DFT results

According to DFT (r2SCAN), RbScTe2 (R-3m) (-1% uniaxial strain along [1-100]) has a V/N of 34.1 Å³ per atom.
At the DFT (LDA) level, Sc6Co3NiZn2 (I4mm) (remark: doubtful: it includes the strain energy of another functional's geometry) shows an alloy formation enthalpy from the P4/mmm parent compounds Sc3Co2Zn and Sc3Ni2Zn of 2.447 meV atom⁻¹.